{"compound": "Ba3FeRu2O9", "space_group": "P63/mmc", "method": "r²SCAN+U", "elastic stiffness constant C11 [GPa]": 233, "elastic stiffness constant C12 [GPa]": 85.8, "elastic stiffness constant C13 [GPa]": 75.2, "elastic stiffness constant C33 [GPa]": 238, "elastic stiffness constant C44 [GPa]": 55.1}
{"compound": "La2Pd2Si", "space_group": "Immm", "method": "DFT (r2SCAN)", "imaginary part of the interband dielectric function at 0.5 eV": 49, "imaginary part of the interband dielectric function at 0.75 eV": 31, "imaginary part of the interband dielectric function at 1 eV": 25, "imaginary part of the interband dielectric function at 1.25 eV": 23, "imaginary part of the interband dielectric function at 1.5 eV": 24, "imaginary part of the interband dielectric function at 2 eV": 19}
{"compound": "potassium tin fluoride (K2SnF6)", "space_group": "#136", "method": "DFT (r2SCAN)", "shortest Sn–F bond length [Å]": 1.98, "shortest K–F bond length [Å]": 2.58}
{"compound": "sodium bismuth scandium telluride (Na3Bi2ScTe6)", "space_group": "#12", "method": "r²SCAN+rVV10", "occupation n_6s per Bi atom": 2.0, "occupied Bi 6s band center relative to the valence band maximum [eV]": -10.46, "occupation n_6p per Bi atom": 2.5, "occupation n_3d per Sc atom": 1.6, "occupied Sc 3d band center relative to the valence band maximum [eV]": -1.83, "occupation n_5s per Te atom": 1.8}